Calculated properties

At the N12-SX level, Hf2SnSe6 (space group P-3m1) (+0.5% (0001) biaxial strain) shows a theoretical band gap of 1.22 eV.